r²SCAN gives a tetragonal WRu5Al4(110) slab (space group P4/mmm) (8.4 Å slab) a DOS near EF (about ±0.2 eV) of 0.767 states/eV per atom.